Within r2SCAN ΔSCF on r2SCAN+rVV10 geometries, an O atom (bonded to S, and to Ru of the surface) of intact adsorbed SO2 on ruthenium (0001) bearing a complete H adlayer in the fcc positions (adsorption density 0.99 nm⁻²) (remark: a bond of the surface opens) is found to have an O 1s binding energy (referenced to the Fermi level, calibrated to one measured line) of 530.21 eV. Within LDA on r2SCAN+rVV10 geometries, a shorted capacitor of wurtzite Ga0.67Sc0.33N (0001) between Si-ended NiSi2(111) electrodes (8 cation planes thick, ordered alloy with zigzag chains of the rarer cation, fluorite-type NiSi2 strained to fit the film, abrupt single-domain model) (remark: the same calculation in r2SCAN+rVV10 missed its lab check; includes any change in the interface's bonding) is found to have an electron barrier change ΔΦn upon polarization switching (away from the electrode minus toward it) of 0.08 eV. O interstitial in amorphous InGaZnO4 (cooling rate 3 K/ps) (at a site where it rests at charge 0 as a peroxide ion, with O bonded to Zn at 2.08 Å, Ga at 2.20 Å, Zn at 2.21 Å, and O bonded to Ga at 1.93 Å, In at 2.20 Å, Fermi level at the conduction band minimum, against ½O2) was studied in HSE06 hybrid DFT (remark: a learned potential made the glass; not checked against measurements, and a related check on crystals missed; one site in one model; includes a lasting rearrangement of the glass), where its formation energy of the defect in the -2 charge state equals -1.38 eV. the protonolysis channel of the gas-phase PtCl2(CO)2 + CH3C(O)OH reaction leading to Pt(CH3C(O)O)Cl(CO)2 + HCl was studied in transition-state theory with Eckart tunneling on ωB97M-V//ωB97X-D3(BJ) (remark: this method missed its lab check on rates), where its log10 of the per-collision reaction probability at 100 °C in the high-pressure limit equals -10.4, its log10 of the per-collision reaction probability at 200 °C in the high-pressure limit equals -9.5, its log10 of the per-collision reaction probability at 300 °C in the high-pressure limit equals -8.9 and its log10 of the per-collision reaction probability at 400 °C in the high-pressure limit equals -8.5. The reaction Al(CH3)3(g) → Al(CH3)2* + CH3* (dissociative adsorption; Al(CH3)2 goes to the In rest atom and CH3 to the In adatom) at an adatom and the nearest rest atom (bare In and bare In) on clean InN(0001)-(2×2) surface with In adatoms (surface cell area 1.30 nm²) was studied in rev-vdW-DF2//r2SCAN+rVV10 (remark: r2SCAN+rVV10 missed its lab check on barriers; its electronic state is in doubt), where its saddle-point energy relative to the separated reactants equals -0.61 eV. Nb on W's site beside P on Se's site in free-standing monolayer 2H-WSe2 was studied in r2SCAN+rVV10 with spin–orbit coupling (remark: depends on the cell's size; a carrier spreads over the cell; such values missed their lab check), where its ε(0/1-) − Ev equals 0.41 eV, its Ec − ε(0/1-) equals 1.00 eV and its (0/-1) charge transition level relative to the vacuum level equals -4.68 eV. Within r2SCAN ΔSCF on r2SCAN+rVV10 geometries, a C atom (bonded to 3 H and N; one of 8 alike) of intact adsorbed Zr(NMe2)4 on bare (111)-oriented copper surface (adsorption density 0.67 nm⁻²) (remark: its lab check passed, but had no case like this) is found to have a C 1s binding energy (referenced to the Fermi level, calibrated to one measured line) of 285.56 eV. the gas-phase dissociative ionization e⁻ + MnCp(CO)2(NH3) → MnCp(CO)2 + NH3⁺ + 2 e⁻ was studied in PBE0-D3(BJ)//ωB97X-D3(BJ) (remark: not checked against measurements; the double hybrid and the other functionals disagree; a ground state's spin is unsure), where its thermodynamic threshold energy at 0 K equals 10.94 eV. A molybdenum substitutional on silicon (Mo_Si) in Pd2Si in P-62m, No. 189 (most favorable crystallographically distinct site) was studied in PBEsol on r2SCAN geometries (remark: not checked against measurements), where its solution energy of Mo relative to bulk Mo and bulk Si equals 3.73 eV. Within r2SCAN meta-GGA, an O atom (bonded to 2 In, 1 Ga and 1 Zn; 2.84 Å from the defect) at interstitial H (charge -1; as a hydroxyl; nearest metals Zn at 2.3 Å, Zn at 2.4 Å, Ga at 2.6 Å, In at 2.6 Å and In at 3.0 Å) in a-InGaZnO (In:Ga:Zn = 1:3:2) (remark: such values missed their lab check; a learned potential made the glass; metals trap two of the electrons, and in HSE06 such forms are almost never as stable as charge +1) is found to have a ¹⁷O quadrupolar coupling constant C_Q of 2.95 MHz and an asymmetry ηQ of the quadrupole coupling tensor of 0.72. Within r2SCAN meta-GGA, the carbon–nitrogen complex (C_O–N_O) in ferroelectric orthorhombic HfO2 (C1-symmetric defect at the 4-fold O site, q = +1) is found to have a bond length r(C–N) in the defect centre of 1.327 Å and a total spin magnetic moment of 0 μB. CHOH adsorbed on Mo(110) precovered with 1.8 CH2CHCHCH2 per nm² (1.12 nm² cell) was studied in RPBE//rev-vdW-DF2 (remark: the same calculation in rev-vdW-DF2 missed its lab check on clean surfaces; the layer has a lower arrangement that the search missed), where its reaction energy to form it from the gases CH4, H2O and H2 equals 1.77 eV. A C atom (bonded to 3 H and Si; C-Si 1.88 Å) of intact adsorbed SiMe2(NMe2)2 on clean (010) surface of β-Ga2O3 (adsorption density 0.73 nm⁻²) was studied in r2SCAN ΔSCF on r2SCAN+rVV10 geometries (remark: its lab check passed, but had no case like this; the surface is metastable, as it has a lower form; at best metastable, as a reacted form is lower), where its binding energy Eb of the carbon 1s level with respect to the vacuum level of the surface without adsorbates (calibrated to one measured line) equals 291.09 eV. Within rev-vdW-DF2//r2SCAN+rVV10, the reaction Al(CH3CN)2* + 3 F* → Al vacancy + AlF3(CH3CN)2(g) at a top Al atom (originally bonded to 6 F) on α-AlF3(01-12) at the hexacoordinated surface site (surface unit cell of 1.92 nm²) (remark: not checked against measurements; a state may be metastable) is found to have a desorption energy (E_des) of the etch product of 4.43 eV. Within r2SCAN on HSE06 geometries, the silicon–vacancy complex (Si_Zr–V_O) in monoclinic ZrO2 (charge -1, spin 1/2, on the O site with 3 Zr at a mean 2.09 Å, about C1 symmetry, nucleus: O with 3 Zr at 2.06 to 2.12 Å, 2.89 Å from the atom with the most spin) (remark: in a test radical the isotropic part was over 25% off the all-electron value) is found to have an isotropic hyperfine parameter a for ¹⁷O of -33.8 MHz and a ¹⁷O dipolar hyperfine coupling T (A∥ = a_iso + 2T) of -3.37 MHz. a 4-atom Nb cluster on bare α-Al2O3(0001) (lowest form found, unreacted with the surface) was studied in HSE06+D3(BJ)//r2SCAN+rVV10 (remark: the same calculation in r2SCAN+rVV10 missed its lab check; the flat form isn't level), where its binding energy per atom relative to isolated adatoms (positive = bound) equals 1.48 eV, its cohesive energy per atom of the adsorbed cluster, including its bonding to the surface, vs. free atoms (positive = bound) equals 4.69 eV and its energy to split into supported clusters of 2 and 2 atoms equals 3.26 eV. A Zn atom (bonded to 4 O at 1.93 to 2.02 Å) (the lower in coupling of 2 such) in amorphous In-Ga-Zn oxide (In:Ga:Zn = 1:3:6) (defect-free, quenched sample 5) was studied in LAK on r2SCAN geometries (remark: such values missed their lab check; a learned potential made the glass; the sign means little, as η is near 1), where its ⁶⁷Zn C_Q equals -10.1 MHz. Within r2SCAN meta-GGA, interstitial beryllium (Be_i) diffusion in Ta2AlC in P6_3/mmc, No. 194 (remark: not checked against measurements) is found to have a migration energy in the (001) plane of 1.15 eV, an upper limit on the migration energy for diffusion in all three dimensions of 5.07 eV and a solution energy at the highest saddle point, relative to bulk Be of 2.00 eV. Within HSE06 on r2SCAN geometries, a Zn atom (bonded to 5 O; 3.50 Å from the defect) at an O vacancy holding one H (charge -1; as H on metal; the missing O was bonded to 3 In; nearest metals In at 1.4 Å, In at 2.2 Å, In at 2.6 Å, In at 3.6 Å and Ga at 3.8 Å) in a-InGaZnO (In:Ga:Zn = 4:1:1) (remark: such values missed their lab check; a learned potential made the glass; metals trap two of the electrons, and in HSE06 such forms are almost never as stable as charge +1; includes a lasting rearrangement of the glass) is found to have a ⁶⁷Zn C_Q of 14.9 MHz. O vacancy in the vicinity of the a-InGaZnO4/a-SiO2 interface (model no. 2) (1.8 Å into the amorphous SiO2 from interface 1, total charge 0, reaction: among the atoms of Si-Si + H2S, a step that breaks In-O, In-O, In-O, Zn-O, O-H and Si-S and forms In-O, In-O, In-O, In-S, Zn-S, Zn-O and Si-H) was studied in r2SCAN meta-GGA (remark: one path at one site in one model; a more direct path may be much lower; may include a change elsewhere in the stack; only one step of a longer route, starting from an intermediate; only H's modes are counted; not checked against measurements), where its ZPE(TS) − ZPE(initial state), H isotope equals -0.142 eV, its ΔE_ZPE‡ (forward, D) equals -0.101 eV, its zero-point energy correction to the reverse barrier for hydrogen equals -0.094 eV, its zero-point energy correction to the reverse barrier for deuterium equals -0.066 eV, its zero-point energy contribution to ΔE of reaction, with hydrogen equals -0.049 eV and its ΔZPE of reaction for D equals -0.035 eV. gaseous Co(OH)(CO)2 was studied in ωB97M-V//ωB97X-D3(BJ) (remark: the singlet is spin-contaminated, so the true gap may be twice this), where its energy of the singlet state with respect to the triplet state equals 40.5 kJ mol⁻¹. substitutional magnesium on an ruthenium site in a-Ru72B28 (averaged over sites) was studied in PBEsol on r2SCAN geometries (remark: not checked against measurements; a learned potential made the glass; some hops differ from the host atom's; only 1 site gave a value; sites were chosen for an easy hop of the host's atom), where its solute–vacancy binding energy for an adjacent Ru vacancy (positive = attraction) equals 0.22 eV. Within r2SCAN-D4//ωB97X-D3(BJ), the gas-phase conversion of Mo(CH3O)Cl3 to Mo(CH3O)2Cl2 via protonolysis by CH3OH with release of HCl (remark: the same calculation in ωB97M-V missed its lab check on transition metals' reaction enthalpies) is found to have an enthalpy change from reactants to products at 298 K of 12.6 kJ mol⁻¹. The titanium–hydrogen complex (Ti_Si–H_i) in 4H-SiC (4H polytype, charge 0, spin 1/2, on the quasi-cubic site of Si, about Cs symmetry, nucleus: C with 3 Si at 1.84 Å and 1 Ti at 2.09 Å, 2.09 Å from the atom with the most spin) was studied in DD-PBE0 on HSE06 geometries (remark: this charge is never the stable one), where its carbon-13 contact hyperfine coupling equals -9.04 MHz, its anisotropic ¹³C HFC A_aniso (A∥ = A_iso + 2A_aniso) equals 2.55 MHz and its site spin magnetisation (Voronoi-cell integration) equals 0.025 electrons.